Simulation summary

We ran r2SCAN+rVV10 on K2HgAuCl6 in C2/m and found that its θCW is -110 K.
When tetragonal ZrSnPo in P4/nmm is calculated with r2SCAN+rVV10, the N(EF) with SOC is 0.18 per eV per atom.
We ran r2SCAN on tetragonal La₂ScPd₃Ge₄ in P4̄m2 and found that its ε″ (interband, 3 eV) is 11 and its ε″ (interband, 5 eV) is 8.4.
We ran HSE06 on CaLa2ZrAs4 in P2/m and found that its computed electronic band gap is 0.00 eV.
When monoclinic K₄Au₂IBr in P2/m is calculated with r2SCAN+rVV10, the ΔE_hull is 78 meV per atom, the cohesive energy per atom is 2.76 eV per atom, the volumetric mass density is 4.21 g cm⁻³ and the spin-orbit-corrected formation energy per atom is -0.937 eV per atom.
When NbPt12Al3 in P4/mmm is calculated with r2SCAN, the ε″ (interband, 0.5 eV) is 32, the ε″ (interband, 0.75 eV) is 31, the ε″ (interband, 1 eV) is 30, the ε″ (interband, 1.25 eV) is 33, the ε″ (interband, 1.5 eV) is 34 and the ε″ (interband, 2 eV) is 36.
We ran r2SCAN on Ce2WMoN6 in P21/c and found that its main component Vzz of the EFG tensor at W is -6.87 ×10²¹ V/m², its asymmetry parameter η of the W EFG tensor is 0.34, its main component Vzz of the EFG tensor at Mo is -3.60 ×10²¹ V/m², its asymmetry parameter η of the Mo EFG tensor is 0.29, its Mo quadrupolar coupling magnitude is 1.92 MHz and its highest ν_NQR(Mo) is 0.566 MHz.
When monoclinic RbCdB₃O₆ in C2/c is calculated with r2SCAN, the main component Vzz of the EFG tensor at Rb is 4.27 ×10²¹ V/m², the asymmetry parameter η of the Rb EFG tensor is 0.29, the Rb quadrupolar coupling magnitude is 13.8 MHz, the highest ν_NQR(Rb) is 6.99 MHz, the main component Vzz of the EFG tensor at Cd is 5.98 ×10²¹ V/m² and the asymmetry parameter η of the Cd EFG tensor is 0.44.